Simulation summary

[HSE06 on r2SCAN geometries] amorphous InGaZnO4 quenched at 3 K/ps, H atom (of a hydroxyl; nearest O at 0.982 and 1.82 Å; its O has Ga at 1.95 Å (which has 5 O), In at 2.12 Å (6 O)) at interstitial H (charge +1; as a hydroxyl; nearest metals Ga at 2.3 Å, Ga at 2.6 Å, In at 2.8 Å, Zn at 2.9 Å and In at 3.0 Å) (remark: such values missed their lab check, which had only other elements; a learned potential made the glass; includes a lasting rearrangement of the glass): ²H quadrupole coupling constant C_Q = 0.243 MHz, asymmetry parameter η of the electric field gradient tensor = 0.04
[HSE06] beta-Ga2O3 (C2/m), Al on Ga's site next to Li on Ga's site, charge +1, spin 3/2, on the Ga site with 4 O at a mean 1.84 Å and the Ga site with 6 O at a mean 2.00 Å, about C1 symmetry, nucleus: Ga with 4 O at 1.82 to 1.89 Å, 3.64 Å from the atom with the most spin (remark: the ground state is unsure; the isotropic part lacks core polarization): smallest-magnitude principal value of the ⁶⁹Ga hyperfine tensor = -25.4 MHz, intermediate-magnitude principal value of the ⁶⁹Ga hyperfine tensor = -26.4 MHz, gallium-69 hyperfine parameter along the principal axis of strongest coupling = -26.8 MHz
[HSE06 on r2SCAN geometries] non-crystalline Ga-Zn oxide of metal composition Ga:Zn = 1:2, Zn atom (bonded to 4 O; 3.02 Å from the defect) at interstitial H (charge -1; as H on metal; nearest metals Ga at 1.5 Å, Ga at 2.6 Å, Zn at 2.9 Å, Zn at 3.0 Å and Ga at 3.1 Å) (remark: such values missed their lab check; a learned potential made the glass; usually not the lowest form at this charge; includes a lasting rearrangement of the glass): C_Q(⁶⁷Zn) = 15.2 MHz
[r2SCAN+rVV10] antipolar orthorhombic (Pbca) HfO2 co-doped with 6.25 cat.% Y and 6.25 cat.% Ta, -2% biaxial strain relative to the polar phase's (001) plane, lowest-energy orientation for this phase, one Hf28Y2Ta2O64 SQS cell: effective coordination number of O = 3.4, mean bond distance of O to its bonded neighbours = 2.130 Å
[r2SCAN+rVV10//rev-vdW-DF2] reaction Ta(cyclo[CCHCHCHCH])(CO)4* → Ta(CO)4* + cyclo[CCHCHCHCH]* on N-terminated ε-TaN(10-11) (remark: this method puts whole depositions too far uphill; an adsorbate's ring lies on the surface, and has nearly left its metal): ΔE_rxn (species adsorbed separately) = -1.45 eV
[r2SCAN with spin–orbit coupling] orthorhombic MoCo2B4 (Immm, #71) (remark: not checked against measurements): G/A (ballistic) across (111) = 0.570 ×10¹⁵ S/m², orientation-averaged ballistic conductance per unit area = 0.511 ×10¹⁵ S/m²
[DD-RSH-CAM] tetragonal GaAlSb2 (P-4m2, #115), Er_Ga, alloy with an ordered atomic arrangement: only stable charge state q = 0.00 e
[r2SCAN] interstitial O2 in amorphous Ga-Zn-O (Ga:Zn = 5:1) (remark: a learned potential made the glass; not checked against measurements; it may sooner change its charge at most sites; a lower hop is often missed; one hop doesn't show how mobile it is): σ of the lowest single-hop migration energy E_m of O2 over void-adjacent sites (q = 0) = 0.86 eV
[BEEF-vdW on rev-vdW-DF2 geometries] clean Nb(110), ordered monolayer of the thiol C4H10S (R-SH → RS* + ½ H2, R = butyl) (remark: not checked against measurements; a small difference, which magnifies errors): reaction energy per additional molecule as coverage goes from 3.72 to 4.34 nm⁻² (negative if favourable) = -2.6 eV, reaction energy per additional molecule as coverage goes from 4.34 to 5.21 nm⁻² (negative if favourable) = -1.0 eV
[harmonic transition-state theory on rev-vdW-DF2] the reaction AlH(Me-amd)* → Al(Me-amd)* + H* on Al/Cu-terminated θ-CuAl2(101), Me-amd: N,N'-dimethylacetamidinate (remark: this method missed its lab check on barriers): base-10 logarithm of the forward reaction rate constant in s⁻¹ at 200 °C = 10.3, base-10 logarithm of the forward reaction rate constant in s⁻¹ at 300 °C = 10.6, base-10 logarithm of the forward reaction rate constant in s⁻¹ at 400 °C = 10.9, lg(k_rev/s⁻¹) at 300 °C, site-normalised, unit coverages = 10.0
[DD-r2SCAN] wurtzite AlN (P63mc), C on Al's site, net spin 1 μB at charge +2 and 0 μB at charge +1 (remark: such values missed their lab check): Franck–Condon relaxation energy in charge state +1 after a vertical transition from charge state +2 = 1.34 eV
[harmonic transition-state theory on r2SCAN+rVV10//rev-vdW-DF2] the reaction Ni(tmeda)Cl2* → NiCl2* + tmeda* on Al/Ni-terminated NiAl(110) precovered with 7.3 CH3 per nm², 1.64 nm² cell, tmeda: tetramethylethylenediamine (remark: the same calculation in rev-vdW-DF2 missed its lab check on clean surfaces' barriers; any barrier to entering the layer is left out; DFT didn't follow the whole path; may be too fast, as any rise to the separated fragments isn't counted; may be bound too weakly, as this method favours another spin): log10 γ (reaction probability per gas-phase collision with the surface, no blocking by the layer, 300 °C) = -1.4
[rev-vdW-DF2] atomic H adsorbed on Si-terminated NbSi2(10-12) precovered with 11.7 H per nm², 1.53 nm² cell: nearest surface Si distance from adsorbate H = 1.67 Å, nearest surface Nb distance from adsorbate H = 1.94 Å
[r2SCAN molecular dynamics] germanium (100) (clean p(2×2) asymmetric-dimer starting surface, HF uptake 3.1 nm⁻²), recoil ejection of GeF from the surface, one run with GeF recoiling as a unit at an initial 6.811 eV along the outward normal, bound to the surface by 3 Ge–Ge bonds, its Ge starting 1.66 Å below the uppermost atom, 1.28 nm² supercell at 0 K: out-of-plane translational kinetic energy of the GeF group at time 14.8 fs = 5.93 eV, out-of-plane translational kinetic energy of the GeF group at time 29.8 fs = 4.33 eV, out-of-plane translational kinetic energy of the GeF group at time 46.3 fs = 3.26 eV, out-of-plane translational kinetic energy of the GeF group at time 67.3 fs = 2.60 eV, out-of-plane translational kinetic energy of the GeF group at time 89.8 fs = 2.09 eV, out-of-plane translational kinetic energy of the GeF group at time 115.3 fs = 1.60 eV
[r2SCAN+rVV10//rev-vdW-DF2] reaction Rh(acac)(cod)* → Rh(acac)* + cod* on Rh(211) precovered with 11.2 H per nm², 1.78 nm² cell, acac: acetylacetonate, cod: 1,5-cyclooctadiene (remark: the same calculation in rev-vdW-DF2 missed its lab check on clean surfaces' barriers; a lower path may have been missed; only an estimate, as no saddle converged; the slab's lower magnetic state isn't used): reaction barrier measured from the adsorbed reactant = 1.25 eV, transition-state energy relative to the gas-phase reactant = -1.81 eV
[LAK ΔSCF on r2SCAN geometries] amorphous indium gallium zinc oxide with an atomic ratio of In:Ga:Zn = 2:3:1, O atom (neighbours Ga at 1.82 Å (which has 4 O), Ga at 1.88 Å (4 O), In at 2.23 Å (6 O); 1.76 Å from the defect) at an O vacancy (charge +2; the missing O was bonded to 1 In and 2 Ga; nearest metals Ga at 1.9 Å, Ga at 2.3 Å, In at 2.5 Å, In at 3.0 Å and Ga at 3.2 Å) (remark: not checked against measurements; a learned potential made the glass; without the cell's charged background, about 0.2 eV higher per unit of positive charge): O 1s XPS binding energy shift vs. the mean over O atoms in the defect-free film = 0.93 eV
[r2SCAN with half a core hole] amorphous indium gallium zinc oxide with an atomic ratio of In:Ga:Zn = 2:2:1, O atom (neighbours Zn at 1.91 Å (which has 4 O), Zn at 1.95 Å (5 O), In at 2.05 Å (5 O)), 1 eV broadening applied, energies calibrated with the experimental ZnO peak, for defect-free quenched realization 5 after reorganising to a lower-energy structure (remark: such values missed their lab check; a learned potential made the glass): E_onset (O K-edge, σ = 0.25 Mb) = 530.78 eV, E_centroid (O K-edge XAS, 528–548 eV) = 538.55 eV, 1st peak energy in O K-XANES (of 5 peaks) = 532.2 eV, absorption peak position E_peak at the O K edge (peak 2 of 5) = 534.5 eV, O K-edge photoabsorption peak location (no. 3 of 5) = 536.3 eV, O K-edge NEXAFS peak position (4th of 5) = 541.3 eV
[r2SCAN] amorphous indium gallium zinc oxide with an atomic ratio of In:Ga:Zn = 5:1:6, O atom (bonded to 2 In and 2 Zn at 1.93 to 2.21 Å), defect-free quenched configuration #5 (remark: such values missed their lab check; a learned potential made the glass): C_Q(¹⁷O) = 1.39 MHz, asymmetry parameter η of the electric field gradient tensor = 0.25
[r2SCAN+rVV10] single B adatom on clean NiSi(010) (Pnma setting with b as the shortest axis) (remark: the thin slab distorts; the surface is metastable, as it has a lower form): closest Ni separation at the diffusion saddle point (lowest-barrier hop) = 1.89 Å, elevation above the unadsorbed surface's outermost atom at the activated state of the easiest hop = 0.17 Å, net atomic charge from Bader analysis at the saddle of the easiest hop = -0.88 e, magnitude of the adatom's Hirshfeld spin moment at the transition state of the lowest-barrier hop = 0.00 μB
[ωB97M-V/SMD//B3LYP-D4 with no outer waters and a literature proton hydration energy] loss of H⁺ from [Pd(C5H7O2)(H2O)2]⁺ to give [Pd(C5H7O2)(OH)(H2O)] in water, ligand, in any protonation state: acetylacetonate (remark: this method missed its lab check; the method's mean absolute error on like measurements is 4.1 log units; a structure keeps a stray imaginary mode): pK_a at 25 °C = 3.5, Δ_rG⦵(25 °C) = 19.9 kJ/mol
[DD-PBE0 on HSE06 geometries] α-alumina, F_O-C_O associate, charge 0, spin 1/2, about C1 symmetry, nucleus: C with 4 Al at 1.90 to 1.97 Å, part of the defect and with the most spin: isotropic HFCC for ¹³C = 33.8 MHz, ¹³C anisotropic hyperfine parameter b (A∥ = a + 2b) = 65.1 MHz, spin-up minus spin-down electron count in the atom's Voronoi cell = 0.737 electrons
[rev-vdW-DF2 on r2SCAN+rVV10 geometries] amorphous phase of GeSe2, one Ne atom, min.-energy site, 1 cell, d(center–nearest atom) = 3.64 Å in pristine glass, min. contact d(Ne···Se) = 3.65 Å (remark: not checked against measurements; a learned potential made the glass): incorporation energy E_inc (free-gas reference, negative means bound) = -0.10 eV
[harmonic transition-state theory on r2SCAN+rVV10//rev-vdW-DF2] the reaction CH3CH(CH3)OH* → CH3C(CH3)OH* + H* on Ir(111) precovered with 1.9 (MeCp) per nm², 1.61 nm² cell (remark: the same calculation in rev-vdW-DF2 missed its lab check on clean surfaces' barriers; any barrier to entering the layer is left out; may be too fast, as any rise to the separated fragments isn't counted): log10 γ (reaction probability per gas-phase collision with the surface, no blocking by the layer, 300 °C) = -2.1
[ωB97M-V/C-PCM//B3LYP-D4] aqueous cleavage of the Si-O bond of SiF3-OAl(OH)3⁻ (a cluster model of a silicate of Al) by water, neat H₂O, associative path, 3 added explicit H₂O (remark: this method missed its lab check; the change with temperature is unreliable; the metal has fewer neighbors than in many solids, so may react far more easily than its film; the metal may hold too few waters; forms with a further bridge, which can be much lower, were left out): decadic logarithm of the Eyring–Polanyi rate per bond in s⁻¹ at 80 °C in neat water = 4.0, decadic logarithm of the Eyring–Polanyi rate per bond in s⁻¹ at 160 °C in neat water = 3.7